| Compound | Space group | System | Method | ⟨vF⟩ [×10⁵ m/s] |
|---|---|---|---|---|
| CaPt5 | P6/mmm | r2SCAN structure | DFT-HSE06 | 7.49 |
| La2Ni2In | Pbam | r2SCAN structure, axes c < a < b | DFT-r2SCAN | 3.58 |